Simulation summary

According to DFT-r2SCAN, a Zn atom (bonded to 4 O at 1.87 to 2.20 Å) in amorphous gallium-zinc oxide (1:2 Ga:Zn) (defect-free, melt-quenched sample 6) (remark: such values missed their lab check; a learned potential made the glass; the sign means little, as η is near 1) has a QCC C_Q for Zn-67 of -40.0 MHz and a ηQ of 0.90. According to r2SCAN+rVV10, the etch step (*N)2(*NH)SiCl + Cl2(g) → (*N)(*NH)SiCl2 + *NCl (Cl2 breaking the Si-N back bond (to *N)) on Si3N4(0001) (beta phase) with surface concentrations of 6.0 × 10¹⁴ Cl/cm² and 6.0 × 10¹⁴ NH/cm² (1.50 nm^2 surface supercell) (remark: not checked against measurements) has a binding energy of the reactant on the surface before reaction (negative if bound) of -0.19 eV and a reaction energy from the separated reactants to the product of 2.81 eV. At the HSE06 ΔSCF level, a Si atom (bonded to 3 O at 1.62 to 1.65 Å and 1 Si at 2.33 Å; 1.5 Å from the defect's centre; 1.7 Å into the amorphous SiO2 from the interface) at an O vacancy (charge 0; 2.5 Å into the amorphous SiO2 from the interface) in a stack of SiO2 on (111) silicon (remark: atoms' shifts narrowly missed their lab check; one small model of the interface; the frozen core made Si's shifts 12% too large in test molecules; includes this model's interface dipole) shows a ΔEB(Si 2p) referenced to the mean EB inside the Si without the defect of 2.68 eV. At the r2SCAN on HSE06 geometries level, P_In-P_In in ZB InP (charge +1, spin 1/2, about C1 symmetry, nucleus: In with 4 P at 2.54 to 2.67 Å, 2.55 Å from the atom with the most spin) (remark: this charge is never the stable one; the isotropic part lacks core polarization; in a test radical the isotropic part was over 25% off the all-electron value) shows a Fermi contact hyperfine parameter a of ¹¹⁵In of 178 MHz and an axial component of the ¹¹⁵In hyperfine tensor, (A∥ − a_iso)/2 of 10.0 MHz. According to r2SCAN+rVV10, the band of the umbrella of CH3 bonded to three Ru (one mode per cell) at the reacting site after the step InMe3 → InMe2* + Me* on bare Ru(0001) (1.0 nm² cell) (remark: such values missed their lab check in r2SCAN+rVV10; the product may have lower forms) has a harmonic normal-mode frequency of 1184 1/cm and a harmonic wavenumber with deuterium substituted for hydrogen of 890 1/cm. According to DFT-r2SCAN, layered hexagonal (held flat) AlN with Mg on 6.25% of the cation sites and compensating vacancies on 2.08% of the N sites (stress-free, one quasi-random Al45Mg3N47 cell) (remark: not checked against measurements) has a unit-cell edge length a of 3.320 Å and a lattice constant c of 4.137 Å. At the r2SCAN ΔSCF on HSE06 geometries level, an N atom (bonded to 2 Si at 1.72 to 1.76 Å and 1 Ga at 1.97 Å; 0.0 Å from the defect's centre; 1.3 Å into the amorphous Si3N4 from the interface at the metal face (0001) of Al0.25Ga0.75N) at an N dangling bond (backed by two Si and one Ga) (charge +1; 1.3 Å into the amorphous Si3N4 from the interface at the metal face (0001) of Al0.25Ga0.75N) in a stack of Si3N4 on the polar faces of Al0.25Ga0.75N (remark: atoms' shifts narrowly missed their lab check; one small model of the interface; includes a wider rearrangement of the stack) shows a ΔEB(N 1s) relative to the same atom in the defect-free system of -1.04 eV. According to transition-state theory on rev-vdW-DF2//r2SCAN+rVV10, the reaction O-H* + InMe3 → O-InMe2* + CH4 (first ligand exchange) on m-HfO2(-111) carrying 2.3 terminal OH/nm², 2.3 bridging OH/nm² and 2.3 H2O/nm² (periodic surface cell, 1.31 nm²) (remark: r2SCAN+rVV10 missed its lab check on barriers; other bonds change too) has a log k (base 10, s⁻¹) referenced to the adsorbed state, T = 100 °C of 7.3, a log k (base 10, s⁻¹) referenced to the adsorbed state, T = 200 °C of 8.6, a log k (base 10, s⁻¹) referenced to the adsorbed state, T = 300 °C of 9.5 and a log k (base 10, s⁻¹) referenced to the adsorbed state, T = 400 °C of 10.1.